We ran r²SCAN on the (001) surface of LaNbO4 (I41/a) (5.9 Å film) and found that its surface energy γ is 0.77 J m-2.

When a CaHfO2Te(100) slab (I4mm, no. 107) (slab thickness = 7.6 Å) is calculated with MACE-MPA-0+D3(BJ) (machine-learned potential), the surface energy γ is 0.97 J m-2.